Computed values

Q: What does r2SCAN give for HfTa$_{2}$W$_{4}$ (C2/m)?
A: The E$_{f}$ is 0.01 eV/atom.

Task: estimate the r2SCAN result for Ca$_{2}$CuSe$_{3}$ (C2/m).
Answer: E$_{f}$ -1.49 eV/atom